DFT results

Task: estimate the PBEsol ΔSCF on r2SCAN geometries result for a pair made of a Sn substitutional on Hf and N in an interstitial position (Sn_Hf–N_i) in monoclinic hafnium(IV) oxide (charge -1, on the O site with 3 Hf at 2.04 to 2.14 Å, atom: N with 1 O at 1.45 Å, 1 Sn at 2.06 Å and 2 Hf at 2.12 to 2.22 Å, part of the defect) (remark: such values missed their lab check).
Answer: N 1s core-level binding energy shift relative to substitutional N on the O site in charge state -1 2.26 eV